DFT results

| crystal | system | method | remark | result |
|---|---|---|---|---|
| non-crystalline In–Ga–Zn oxide with [In]:[Ga]:[Zn] = 1:1:4 | O atom (bonded to 2 Ga and 1 Zn; to 2 Ga and 2 Zn without the defect; 3.34 Å from the defect) at an O vacancy holding one H (charge -1; as H on metal; the missing O was bonded to 1 In and 2 Zn; nearest metals Zn at 1.9 Å, Zn at 1.9 Å, In at 2.5 Å, Zn at 3.0 Å and Ga at 3.1 Å) | r2SCAN | such values missed their lab check; a learned potential made the glass; metals trap two of the electrons, and in HSE06 such forms are almost never as stable as charge +1; includes a lasting rearrangement of the glass | ¹⁷O C_Q 5.30 MHz; η (EFG) 0.76 |
| gas-phase protolysis Rh(C2H4)2(acac) + HCl → Rh(C2H4)2Cl + Hacac | Hacac: acetylacetone (enol), acac: acetylacetonate | transition-state theory with Eckart tunneling on PBE0-D3(BJ)//ωB97X-D3(BJ) | the same calculation in ωB97M-V missed its lab check on rates | log10 rate constant (cm3 molecule-1 s-1, 100 °C, high-P limit) -15.9; log10 rate constant (cm3 molecule-1 s-1, 200 °C, high-P limit) -15.3; log10 rate constant (cm3 molecule-1 s-1, 300 °C, high-P limit) -14.8; log10 rate constant (cm3 molecule-1 s-1, 400 °C, high-P limit) -14.5 |
| O interstitial near the amorphous SiO2/amorphous InGaZnO4 interface | 3.2 Å into the amorphous InGaZnO4 from interface 2, bonded to 2 In + 1 O at charge +1, bonded to 3 In + 1 Zn at charge -2 | HSE06 | one site in one model; a metastable level; this method missed its lab check | thermodynamic charge-state transition energy (-1/-2) measured from the valence band top of amorphous InGaZnO4 1.59 eV; separation between the amorphous InGaZnO4 conduction-band edge and the -1/-2 trap level, EC − Et 1.04 eV; thermodynamic charge-state transition energy (-1/-2) measured from the valence band top of amorphous SiO2 2.75 eV; separation between the amorphous SiO2 conduction-band edge and the -1/-2 trap level, EC − Et 4.72 eV |
| Pca2₁ ZrO2 with 6.25% Al on cation sites, compensated by vacancies on 1.56% of O sites | (001) film at -1% biaxial strain, one quasi-random Zr30Al2O63 cell, uniform polarization reversal through the tetragonal structure | HSE06 on r2SCAN+rVV10 geometries | - | calculated bandgap energy (at the transition state) 5.09 eV |
| the aqueous equilibrium [Fe(H2O)6]³⁺ + CH3S⁻ ⇌ [Fe(CH3S)(H2O)5]²⁺ + H2O | ligand, in any protonation state: methanethiolate | PBE0-D3(BJ)/SMD//B3LYP-D4 with 12 explicit outer waters | the same calculation in ωB97M-V/SMD missed its lab check; the method's mean absolute error on like measurements is 2.2 log units; a structure keeps a stray imaginary mode; a ligand is largely a radical, so the oxidation state is only formal | log10 of the stability constant at 25 °C 11.0 |
| hafnon (HfSiO4) | V_O–N_O complex, charge +2, spin 1/2, about Cs symmetry | HSE06 | - | total hafnium spin population -0.02 electrons; total nitrogen spin population 0.87 electrons; total oxygen spin population 0.13 electrons; total silicon spin population 0.01 electrons |
| gaseous CF3CN | name: trifluoroacetonitrile | CCSD(T)//ωB97X-D3(BJ) | - | IP_vert 14.34 eV; adiabatic IP 13.78 eV; adiabatic electron affinity 0.01 eV |
| bare W(110) | reaction AlEt3 → AlEt2* + Et* (AlEt3 = triethylaluminium) at a full inhibitor layer of aniline (bound by aniline → C6H6N* + ½ H2; 2.0 per nm²), less one molecule per cell,, 1.48 nm² cell | r2SCAN+rVV10 | an unconfirmed saddle | d(Al–C) of the reacting pair at the TS 2.65 angstrom; d(Al–W) of the reacting pair at the TS 2.82 angstrom; d(C–W) of the reacting pair at the TS 2.29 angstrom |